First-principles data

α-calcium fluoride, bromine-for-fluorine substitution (BrF) | r2SCAN meta-GGA (remark: this charge state isn't settled) | Bader charge of the Br atom in charge state +4 1.49 e
Al2SbAs (P-4m2, tetragonal), bromine-for-antimony substitution (BrSb), atomically ordered alloy | r²SCAN+rVV10 | Bader charge of the Br atom in charge state +2 -0.88 e | Bader charge of the Br atom in charge state 0 -0.92 e